Ho4Zr3O12 in P-1, No. 2 / r²SCAN+rVV10 / formation energy per atom -3.94 eV/atom
TaWB in Cmcm, No. 63, (0 1 0) surface, slab: large / RPBE / RPBE E_ad(CO) -1.43 eV
LuAgSb2 in P4/nmm, No. 129, (1 0 4) surface / r²SCAN / E_surf 0.69 J/m2
ordered Sr0.5Ca0.5Al2 in F-43m, No. 216 / r²SCAN / r.m.s. velocity on the Fermi surface 7.96 10⁵ m/s / plasma frequency along the a axis 5.63 eV / intraband plasma frequency for b-axis polarisation 5.63 eV / plasma frequency along the c axis 5.63 eV